{"formula": "In-Ga-Zn oxide (amorphous, 5:1:6 metal atomic ratio)", "case": "O atom (neighbours In at 2.09 Å (which has 4 O), In at 2.15 Å (5 O), In at 2.21 Å (5 O), In at 2.44 Å (6 O); 1.77 Å from the defect) at an O vacancy (charge +2; the missing O was bonded to 4 In; nearest metals In at 1.7 Å, In at 2.1 Å, In at 2.3 Å, In at 2.5 Å and Zn at 3.2 Å)", "xc": "HSE06 on r2SCAN geometries", "remark": "such values missed their lab check; a learned potential made the glass; includes a lasting rearrangement of the glass", "¹⁷O quadrupole coupling constant (C_Q) [MHz]": -3.11, "electric field gradient asymmetry parameter": 0.86}
{"formula": "In-Ga-Zn oxide (amorphous, 3:1:2 metal atomic ratio)", "case": "O atom (bonded to 4 In at 2.11 to 2.36 Å), defect-free, melt-quenched sample 6", "xc": "r2SCAN with semicore states", "remark": "such values missed their lab check; a learned potential made the glass", "¹⁷O quadrupole coupling constant (C_Q) [MHz]": 1.45}
{"formula": "amorphous InGaZnO4 of low density (5.24 g/cm³)", "case": "O atom (bonded to 1 In, 1 Ga and 1 Zn; to 2 In, 1 Ga and 1 Zn without the defect; 2.91 Å from the defect) at interstitial H (charge -1; as H on metal; nearest metals Ga at 1.6 Å, Ga at 2.5 Å, In at 2.7 Å, Ga at 3.2 Å and Ga at 3.8 Å)", "xc": "LAK on r2SCAN geometries", "remark": "such values missed their lab check; a learned potential made the glass; usually not the lowest form at this charge", "¹⁷O quadrupole coupling constant (C_Q) [MHz]": -2.97}
{"formula": "amorphous ternary oxide containing indium and zinc in a mole ratio of 1 to 1", "case": "O atom (bonded to 2 In and 2 Zn; 3.74 Å from the defect) at an O vacancy (charge +2; the missing O was bonded to 3 In; nearest metals In at 1.9 Å, In at 2.1 Å, In at 2.6 Å, Zn at 2.9 Å and Zn at 3.3 Å)", "xc": "HSE06 on r2SCAN geometries", "remark": "such values missed their lab check; a learned potential made the glass", "¹⁷O quadrupole coupling constant (C_Q) [MHz]": -1.74}
{"formula": "In-Ga-Zn oxide (amorphous, 1:2:1 metal atomic ratio)", "case": "O atom (bonded to 2 Ga and 1 Zn at 1.80 to 1.94 Å), defect-free, melt-quenched sample 2", "xc": "r2SCAN meta-GGA", "remark": "such values missed their lab check; a learned potential made the glass", "¹⁷O quadrupole coupling constant (C_Q) [MHz]": 5.04, "electric field gradient asymmetry parameter": 0.55}
{"formula": "In-Ga-Zn oxide (amorphous, 1:1:2 metal atomic ratio)", "case": "O atom (bonded to 2 In and 1 Zn at 1.85 to 2.09 Å), defect-free, melt-quenched sample 1", "xc": "LAK on r2SCAN geometries", "remark": "such values missed their lab check; a learned potential made the glass", "¹⁷O quadrupole coupling constant (C_Q) [MHz]": 4.93}
{"formula": "amorphous In-Ga-Zn oxide (In:Ga:Zn = 4:2:3)", "case": "O atom (bonded to 2 In and 2 Zn at 1.93 to 2.24 Å), defect-free, quenched sample 2", "xc": "LAK on r2SCAN geometries", "remark": "such values missed their lab check; a learned potential made the glass; the sign means little, as η is near 1", "¹⁷O quadrupole coupling constant (C_Q) [MHz]": -1.97}
{"formula": "In-Ga-Zn oxide (amorphous, 1:3:6 metal atomic ratio)", "case": "O atom (bonded to 1 Ga and 2 Zn; 3.27 Å from the defect) at an O vacancy (charge 0; the missing O was bonded to 1 Ga and 2 Zn; nearest metals Ga at 1.5 Å, Zn at 1.6 Å, Zn at 2.6 Å, Ga at 2.9 Å and Zn at 3.7 Å)", "xc": "LAK on r2SCAN geometries", "remark": "such values missed their lab check; a learned potential made the glass; includes a lasting rearrangement of the glass", "¹⁷O quadrupole coupling constant (C_Q) [MHz]": 3.53}